Formula; System; Functional; Calculated band gap (at the transition state) [eV]
wurtzite-type GaN with scandium substituted on 8.33% of the cation sites; (0001) film at +1% biaxial strain, one quasi-random Ga44Sc4N48 cell, uniform polarization reversal through the layered hexagonal structure; HSE06 on r2SCAN+rVV10 geometries; 3.1